Simulation summary

## CaLaInSn [F-43m], neutral Sn-on-Ca antisite, 32-atom cell
HISS results
D(E) averaged from about 0.4 eV below to about 0.4 eV above EF: 0.488 states/eV per atom

## orthorhombic Al4Ca2PdPt5 [Cmmm, No. 65]
DFT-PBEsol results
remark: doubtful
D(E) averaged from about 0.4 eV below to about 0.4 eV above EF: 0.266 states/eV per atom

## MoSi2-type AlCr2, Ti_Cr defect, 1-in-18 replacement
DFT-r2SCAN results
D(E) averaged from about 0.4 eV below to about 0.4 eV above EF: 0.718 states/eV per atom

## Pt3B [P2221], neutral H interstitial, 32-atom cell
DFT-r2SCAN results
D(E) averaged from about 0.4 eV below to about 0.4 eV above EF: 0.402 states/eV per atom

## tetragonal HfN6Ti5 [P4/mmm, No. 123], S_N defect (site 3 of 4), 1-in-24 replacement
DFT-HSE06 results
D(E) averaged from about 0.4 eV below to about 0.4 eV above EF: 0.318 states/eV per atom

## A15 Nb3Pt [Pm-3n, No. 223], Si_Pt defect, 1-in-8 replacement
vdW-DF-cx results
D(E) averaged from about 0.4 eV below to about 0.4 eV above EF: 0.980 states/eV per atom

## monoclinic Fe2Ir8Ru [C2/m, No. 12]
DFT-PBEsol results
remark: not the ground state
D(E) averaged from about 0.4 eV below to about 0.4 eV above EF: 0.980 states/eV per atom
spin polarization near the Fermi level: -3.25 %
maximum site-projected spin moment: 2.326 μ_B
mixing enthalpy with respect to C2/m Fe3Ir8 and C2/m Ru3Ir8: -0.609 meV per atom

## orthorhombic NbTa15 [Cmmm, No. 65], Mo_Ta defect (site 2 of 7), 1-in-45 replacement
vdW-DF2 results
D(E) averaged from about 0.4 eV below to about 0.4 eV above EF: 1.339 states/eV per atom

## rhombohedral Al4CoIr2Rh [R-3m, No. 166], Ge_Al defect (next to 6 Al, 3 Co, 4 Ir and 1 Rh), 1-in-16 replacement
DFT-PBEsol results
D(E) averaged from about 0.4 eV below to about 0.4 eV above EF: 0.427 states/eV per atom
spin polarization near the Fermi level: 8.76 %
maximum site-projected spin moment: 0.220 μ_B

## Sc3Pd12Sb [P4/mmm], neutral Sc vacancy (site 2 of 2), 32-atom cell
DFT-PBEsol results
D(E) averaged from about 0.4 eV below to about 0.4 eV above EF: 0.701 states/eV per atom

## anti-ThCr2Si2-type BiLa2O2, Fe_Bi defect, x_Fe = 20%
vdW-DF-cx results
D(E) averaged from about 0.4 eV below to about 0.4 eV above EF: 0.382 states/eV per atom
spin polarization near the Fermi level: -47.49 %
total spin moment ms of the cell: 2.727 μ_B
maximum site-projected spin moment: 3.220 μ_B

## tetragonal B2Mo3 [P4/mbm, No. 127], Zn_Mo defect (6-fold site), 1-in-18 replacement
DFT-HSE06 results
D(E) averaged from about 0.4 eV below to about 0.4 eV above EF: 0.366 states/eV per atom